According to RPBE on r²SCAN geometries, a recoiling Si atom in Si2N2O (sinoite structure, axes c < b < a, bonded to 3 N and 1 O, 200-atom cell at 0 K, kicked about 3° off [100], 59° from pointing at a bonded neighbour, on a line that passes 1.5 Å from the N atom 0.9 Å ahead, one trajectory after a recoil of 51.4 eV) (remark: not checked against measurements; run without spin, though a magnetic state lies lower) has an energy stored in the relaxed damage of 17.86 eV. According to rev-vdW-DF2, Cl-precovered (8.2 nm⁻²), Al-terminated θ-CuAl2(001) with adsorbed AlI3 (1.46 nm² cell) (remark: this method missed its lab check on clean surfaces; the surface itself rearranges; the layer rearranges into a higher form than its reference, and a lower one may exist) has an adsorption energy (negative if bound) of -1.03 eV.